Compound & Space group & Case & Theory & Electronic density of states near the Fermi level (within about 0.4 eV) [states/eV per atom] \\
\hline
La₆AsP₃Se₂ & C2 & (100) biaxial strain, ε = +0.8% & rev-vdW-DF2 & 0.364 \\